Calculated properties

rhombohedral Ge₃As₂Te₆ in R-3m by r²SCAN+rVV10 → density 6.29 g/cm³, decomposition energy (negative if stable) 32 meV/atom, energy of cohesion 3.02 eV per atom [observed: density 6.29 g/cm³ (trigonal, X-ray density)]